First-principles data

Compound  Symmetry  Theory  Lowest optical-branch frequency at the BZ center (negative for an imaginary mode) [cm⁻¹]
tetragonal NbP (niobium phosphide)  No. 109  PET-OMAD-S (machine-learned potential)  170.8